Q: What does vdW-DF3-opt1 give for Rb2TeCl4Br2 in I4/mmm?
A: The computed band gap is 1.93 eV.

Q: What does HSE06 give for Cd5Hg2Te7 in R3m?
A: The volume is 35.3 Å³/atom.

Task: estimate the r2SCAN result for Fr3HF2 in P-3m1.
Answer: formation energy -1.91 eV/atom

Task: estimate the HSE06@PBE result for anatase-type SnO2 in I41/amd (on the lattice of ZrO2).
Answer: computed band gap 2.91 eV
Measurements on SnO2 (P42/mnm) find a band gap of 3.7 eV (n-type).

Q: What does r2SCAN+rVV10 give for CsTiS2 in R3m?
A: The net magnetic moment is 0.25 μB/atom.

Q: What does HSE12s give for Nb8Re in I4/mmm?
A: The volume is 17.4 Å³/atom.

Task: estimate the PBEsol result for TiVCr2N4 in Pmmm (at 2 GPa) (remark: doubtful).
Answer: density of states within about 0.2 eV of the Fermi level 0.492 states/eV per atom, spin polarisation near the Fermi level -13.05 % and largest spin moment on one atom 2.208 μB

Task: estimate the r2SCAN result for FeIn2SnO6 in R-3 (spins ferromagnetic) (remark: doubtful: the run may have ended in a false, metastable or unconverged electronic or spin state).
Answer: density of states within about 0.4 eV of the Fermi level 0.295 states/eV per atom

Q: What does HSE06 give for Na2NiH4 in I4/mmm (remark: doubtful)?
A: The shear modulus (Hill average) is 26.05 GPa, the Young's modulus (Hill average) is 63.80 GPa, the elastic constant C11 is 90.89 GPa, the elastic constant C12 is 22.76 GPa, the Poisson's ratio (Hill average) is 0.224 and the longitudinal speed of sound in a polycrystal is 5.256 km/s.

Q: What does PBEsol+DMFT give for Mg2Sc2Co in I4/mmm (at 8 GPa)?
A: The largest lasting moment of a d shell in the paramagnet is 0.325 μB, the largest instantaneous moment of a d shell is 1.430 μB and the mass enhancement of the quasiparticles is 1.330.

Task: estimate the r2SCAN result for Sr3RuFe2O9 in P-3m1.
Answer: volume 11.8 Å³/atom

Task: estimate the rVV10 result for Hf5SSe9 in P3m1.
Answer: elastic constant C33 43.19 GPa, elastic constant C44 11.02 GPa, Poisson's ratio (Hill average) 0.234 and hole mass (harmonic mean over directions) 0.271 m_e